AlHfBaP₃ (Cmcm) by r2SCAN+rVV10 -> net magnetic moment μ 0.00 Bohr magnetons per atom
Na3Ti2Si2O8(PO4) (Cc) by r²SCAN -> net magnetic moment μ 0.00 Bohr magnetons per atom
Pt₂SrSi₂ (P4/nmm) by r²SCAN -> net magnetic moment μ 0.00 Bohr magnetons per atom
Ti₂BiTlO₆ (R3m) by HSE -> net magnetic moment μ 0.00 Bohr magnetons per atom
Zn₅Pt₄Ge₃ (P4̄3m) by r²SCAN -> net magnetic moment μ 0.00 Bohr magnetons per atom
NiMoSi (Cmcm) by r²SCAN -> net magnetic moment μ 0.00 Bohr magnetons per atom
BeAg₂Cl₆ (C2) by r2SCAN+rVV10 -> net magnetic moment μ 0.00 Bohr magnetons per atom
CrMnN₂ (P4/mmm) by r²SCAN -> net magnetic moment μ 0.00 Bohr magnetons per atom
CaSr₂P₂ (Cmc2₁) by r²SCAN -> net magnetic moment μ 0.00 Bohr magnetons per atom
Ti₃Se₂S₄ (C2/m) by r²SCAN -> net magnetic moment μ 0.00 Bohr magnetons per atom
lithium tetrahydroborate (LiBH₄) (Cc) by r²SCAN -> net magnetic moment μ 0.00 Bohr magnetons per atom
LuCu₃B₂O₆ (R3̄) by r²SCAN -> net magnetic moment μ 0.00 Bohr magnetons per atom
Al₂GaNi₂ (P3̄m1) by GGA-PBE -> net magnetic moment μ 0.00 Bohr magnetons per atom
CdHg₃Se (P4/nmm) by r2SCAN+rVV10 -> net magnetic moment μ 0.00 Bohr magnetons per atom
MoZrBi₂O₈ (C2) by HSE -> net magnetic moment μ 0.00 Bohr magnetons per atom
TlK₂As₅S₉ (P1) by r2SCAN+rVV10 -> net magnetic moment μ 0.00 Bohr magnetons per atom
CsTlO2 (I4/mcm) by r²SCAN -> net magnetic moment μ 0.00 Bohr magnetons per atom
SrLiN (P4₂/mmc) by r²SCAN -> net magnetic moment μ 0.00 Bohr magnetons per atom
trisodium niobate (Na₃NbO₄) (P1) by r²SCAN -> net magnetic moment μ 0.00 Bohr magnetons per atom
LiCa3SbO6 (R-3c) by r²SCAN -> net magnetic moment μ 0.00 Bohr magnetons per atom
CaOHF (P2₁/m) by PBE0 -> net magnetic moment μ 0.00 Bohr magnetons per atom
KBa2NH2 (R-3m) by r²SCAN -> net magnetic moment μ 0.00 Bohr magnetons per atom
BiK (P4/mmm) by vdW-DF-cx -> net magnetic moment μ 0.00 Bohr magnetons per atom
Ta2TcSbS6 (C2/m) by optB86b-vdW -> net magnetic moment μ 0.00 Bohr magnetons per atom
PtKB (Cmce) by r²SCAN -> net magnetic moment μ 0.00 Bohr magnetons per atom
CaZnNCl (P-3m1) by HSE -> net magnetic moment μ 0.00 Bohr magnetons per atom
anti-Ruddlesden-Popper Sr4P2O (I4/mmm) by r2SCAN+rVV10 -> net magnetic moment μ 0.00 Bohr magnetons per atom
BeZn₂Te₃ (Cc) by HSE -> net magnetic moment μ 0.00 Bohr magnetons per atom
BeBa₂Si₃ (Imm2) by r2SCAN+rVV10 -> net magnetic moment μ 0.00 Bohr magnetons per atom
lead diiodide (PbI₂) (P6₃/mmc) by rev-vdW-DF2 -> net magnetic moment μ 0.00 Bohr magnetons per atom
TaThN₃ (R3̄c) by r2SCAN+rVV10 -> net magnetic moment μ 0.00 Bohr magnetons per atom
SnPbRb₂H₂ (R3m) by r²SCAN -> net magnetic moment μ 0.00 Bohr magnetons per atom